First-principles data

BAsO4 in C2221
functional: r²SCAN
volumetric mass density: 3.74 g cm⁻³
E_compound − E_competing phases: 20 meV/atom
observed: BAsO4 (tetragonal, I-4): density 3.64 g/cm³ (298 K)

Ba2AuC2 in C2/m
functional: GGA-PBE
magnetization M: 0.00 Bohr magnetons per atom

NbSiP in P4/nmm
functional: r²SCAN
bulk modulus K: 174 GPa

La2NiCrO6 in P-1
functional: r2SCAN+U
energy difference ΔE = E(AFM) − E(FM) with both states in the same structure: 10.5 meV per magnetic atom
change in ferromagnetic stabilization energy per 1% increase in volume: -0.49 meV per magnetic atom
(V_↑↑ − V_↑↓)/V_↑↓: -0.08 %
moment magnitude with parallel spin alignment relative to that with antiparallel alignment: 1.02

LaCuCdAs2 in P3m1
functional: r²SCAN
E_form: -0.81 eV/atom

MnC2O5 in C2
functional: GGA-PBE
volumetric mass density: 1.90 g cm⁻³
E_compound − E_competing phases: 93 meV/atom
cohesive energy Ec: 5.72 eV/atom

2H delafossite AuAlO2
functional: G0W0@r2SCAN (with r2SCAN's spin-orbit coupling added)
computed min. direct gap (G0W0, incl. SOC): 2.53 eV
lowest direct bandgap relative to the fundamental bandgap (one-shot GW with spin-orbit interaction): 0.70 eV

LaOsIrB2 in Fdd2
functional: r²SCAN
E_form: -0.72 eV/atom

NaLi2GaP2 in Pmc21
functional: r2SCAN+rVV10
volumetric mass density: 2.80 g cm⁻³
E_compound − E_competing phases: 68 meV/atom
cohesive energy Ec: 3.05 eV/atom

Fr2TaOF5 in Cm
functional: r2SCAN+rVV10
volumetric mass density: 6.93 g cm⁻³
E_compound − E_competing phases: -25 meV/atom

Lu2HfH2O4 in Imm2
functional: r²SCAN
cell volume per atom: 11.3 Å^3/atom

double perovskite Ba2ScNbO6 in Fm-3m
functional: r2SCANh
E_form: -3.44 eV/atom

CuZn2GaTe4 in I-42m
functional: HSE06
magnetization M: 0.00 Bohr magnetons per atom

EuBeSi2N4 in P-62c
functional: r²SCAN
cell volume per atom: 12.0 Å^3/atom

Ni2MnSe3 in P63/mcm
functional: r2SCAN+rVV10
magnetization M: 0.00 Bohr magnetons per atom

LaOsSi in P4/nmm
functional: r²SCAN
bulk modulus K: 72 GPa

Zr4CuP5 in P-3m1
functional: r²SCAN
cell volume per atom: 17.8 Å^3/atom

KLaTc2O6 in P63/mmc
functional: r²SCAN
magnetization M: 0.00 Bohr magnetons per atom

ordered PbBr0.5Cl1.5 in Pmn21
functional: DD-RSH-CAM with spin-orbit coupling
computed Eg: 4.51 eV

Gd3InC in Pm-3m
functional: r²SCAN
magnetization M: 0.00 Bohr magnetons per atom

KBiAs in C2/m
functional: r2SCAN+rVV10
computed Eg: 0.00 eV

Li4CoO4 in Cmcm
functional: HSE06
max. atomic moment: 3.12 μB
magnetic polarization J: 0.00 T
magnetic energy difference ΔE = E_other − EFM (lowest-energy other order): -24 meV per magnetic atom

SrGaGe in P63/mmc
functional: r²SCAN
cell volume per atom: 24.9 Å^3/atom

CrSbO4 in I41md
functional: r2SCAN+U
computed minimum direct band gap: 2.12 eV